Simulation summary

[MEAM (force field)] Mn3FeCo2Ni6 (Pmm2), +2% biaxial strain in the (001) plane, other dimensions held: energy relative to the unstrained cell = 11.05 meV/atom, mean in-plane stress, positive in tension = 7.399 GPa
[PBEsol] NiCuRb₂Cl₆ (P3̄m1), +2% (0001) biaxial strain, out-of-plane dimension fixed (remark: doubtful): energy relative to the unstrained cell = 2.291 meV/atom, mean in-plane stress, positive in tension = 0.817 GPa